DFT results

Formula, Symmetry, Theory, Remark, Result
Sr2IrSnN2, Pmmm, MACE-MPA-0 (machine-learned potential), -, VRH shear modulus G 33.01 GPa; Hill-averaged Young's modulus 83.85 GPa; Poisson's ratio (Voigt–Reuss–Hill average) 0.270; polycrystalline longitudinal sound velocity 3.854 km s⁻¹; polycrystalline transverse sound velocity 2.163 km s⁻¹; Debye temperature ΘD from the average sound velocity 263.3 K
V4I5Br3, Cm, rVV10, not the ground state, VRH shear modulus G 12.51 GPa; Hill-averaged Young's modulus 31.97 GPa; highest zone-center phonon frequency of the computed cell 224.1 cm-1; largest atomic spin magnetic moment 2.701 μ_B; mixing enthalpy with respect to P-3m1 VI2 and P-3m1 VBr2 12.29 meV/atom; Poisson's ratio (Voigt–Reuss–Hill average) 0.278
MgCuZn2, P63/mmc, PET-MAD-S 1.6 (machine-learned potential), -, VRH shear modulus G 31.28 GPa; Hill-averaged Young's modulus 82.62 GPa; C11 127.6 GPa; C12 86.25 GPa; C13 35.81 GPa; C33 127.9 GPa
YGa3O6, R3, PBEsol, -, VRH shear modulus G 70.40 GPa; Hill-averaged Young's modulus 186.7 GPa; highest zone-center phonon frequency of the computed cell 657.0 cm-1; mixing enthalpy with respect to R-3c Ga2O3 and R-3c Y2O3 43.71 meV/atom; Poisson's ratio (Voigt–Reuss–Hill average) 0.326; polycrystalline longitudinal sound velocity 6.675 km s⁻¹
Ga4C2SSe, I-4, PET-OMAD-S (machine-learned potential), -, VRH shear modulus G 63.67 GPa; Hill-averaged Young's modulus 157.9 GPa; C11 162.7 GPa; C12 66.21 GPa; C13 73.90 GPa; C33 159.3 GPa
W2Si3C5, P3m1, MACE-MPA-0 (machine-learned potential), -, VRH shear modulus G 102.5 GPa; Hill-averaged Young's modulus 260.1 GPa; C11 328.6 GPa; C12 91.81 GPa; C13 120.3 GPa; C33 375.8 GPa
KBaSb, F-43m, PET-OMat-S+D3(BJ) (machine-learned potential), -, VRH shear modulus G 6.73 GPa; Hill-averaged Young's modulus 17.95 GPa; C11 29.57 GPa; C12 12.20 GPa; C44 5.67 GPa; Poisson's ratio (Voigt–Reuss–Hill average) 0.334
CuHg2GaTe4, Cm, PBEsol, -, VRH shear modulus G 17.37 GPa; Hill-averaged Young's modulus 46.14 GPa; Poisson's ratio (Voigt–Reuss–Hill average) 0.328; polycrystalline longitudinal sound velocity 3.082 km s⁻¹; polycrystalline transverse sound velocity 1.560 km s⁻¹; Debye temperature ΘD from the average sound velocity 166.8 K
CdSnBiSb, I212121, PET-OMAD-S (machine-learned potential), -, VRH shear modulus G 13.99 GPa; Hill-averaged Young's modulus 37.37 GPa; Poisson's ratio (Voigt–Reuss–Hill average) 0.335; polycrystalline longitudinal sound velocity 2.937 km s⁻¹; polycrystalline transverse sound velocity 1.462 km s⁻¹; Debye temperature ΘD from the average sound velocity 148.4 K
CrAl3Ga, R-3m, HSE06, -, VRH shear modulus G 74.52 GPa; Hill-averaged Young's modulus 179.1 GPa; highest zone-center phonon frequency of the computed cell 430.0 cm-1; Poisson's ratio (Voigt–Reuss–Hill average) 0.202; polycrystalline longitudinal sound velocity 7.251 km s⁻¹; polycrystalline transverse sound velocity 4.432 km s⁻¹
YMoN3, Ama2, PET-MAD-S 1.6 (machine-learned potential), -, VRH shear modulus G 61.14 GPa; Hill-averaged Young's modulus 159.8 GPa; Poisson's ratio (Voigt–Reuss–Hill average) 0.306; polycrystalline longitudinal sound velocity 6.541 km s⁻¹; polycrystalline transverse sound velocity 3.456 km s⁻¹; Debye temperature ΘD from the average sound velocity 469.4 K
MgZn5O6, P-3m1, rigid-ion Morse (force field), -, VRH shear modulus G 111.4 GPa; Hill-averaged Young's modulus 278.8 GPa; C11 340.0 GPa; C12 113.8 GPa; C13 106.5 GPa; C33 347.3 GPa